According to hybrid DFT (HSE06), the (Mg_Zn–O_i) defect complex in indium gallium zinc oxide (InGaZnO4) [P2/m] (ordered cation arrangement, most stable geometry at each charge q) (remark: the pair may not be bound; not checked against measurements) has a lowest eigenvalue of the elastic dipole tensor in charge state 0 (positive for lattice expansion) of 5.8 eV, a median of the three elastic dipole tensor eigenvalues for the defect with charge 0 (positive when the crystal tends to expand) of 9.6 eV and a largest principal value of the elastic dipole tensor in charge state 0 (positive for lattice expansion) of 13.0 eV.
At the DFT (r2SCAN) level, the W_i defect in 4H-SiC (lowest formation energy configuration for each q) (remark: not checked against measurements) shows a lowest eigenvalue of the elastic dipole tensor in charge state 0 (positive for lattice expansion) of 6.7 eV, a median of the three elastic dipole tensor eigenvalues for the defect with charge 0 (positive when the crystal tends to expand) of 29.3 eV and a largest principal value of the elastic dipole tensor in charge state 0 (positive for lattice expansion) of 29.3 eV.
At the DFT (r2SCAN) level, the (V_O–V_Zn) defect complex in zincite (ZnO) (lowest formation energy configuration for each q) (remark: not checked against measurements) shows a lowest eigenvalue of the elastic dipole tensor in charge state 0 (positive for lattice expansion) of 6.0 eV, a median of the three elastic dipole tensor eigenvalues for the defect with charge 0 (positive when the crystal tends to expand) of 7.0 eV and a largest principal value of the elastic dipole tensor in charge state 0 (positive for lattice expansion) of 7.3 eV.
According to DD-r²SCAN, the Sb_C defect in C [Fd-3m] (lowest formation energy configuration for each q) has a lowest eigenvalue of the elastic dipole tensor in charge state 0 (positive for lattice expansion) of 39.5 eV, a median of the three elastic dipole tensor eigenvalues for the defect with charge 0 (positive when the crystal tends to expand) of 58.1 eV and a largest principal value of the elastic dipole tensor in charge state 0 (positive for lattice expansion) of 58.1 eV.